DFT results

compound & symmetry & functional & electronic DOS in a window of about ±0.2 eV centered on the Fermi energy [states/eV per atom] \\
\hline
LaPt2Al3 intermetallic & P6/mmm, hexagonal & DFT-LDA & 0.551 \\